Computed values

1. Nb2CoRh (C2/m): SevenNet-l3i5 (machine-learned potential) (remark: doubtful: the cell and its end members may not have kept one structure) energy of mixing from NbRh and NbCo in the Pmma structure 29.71 meV/atom
2. Nb4Co3Rh (Fmm2): GGA-PBEsol (remark: doubtful: the cell and its end members may not have kept one structure) energy of mixing from NbRh and NbCo in the Pmma structure 30.16 meV/atom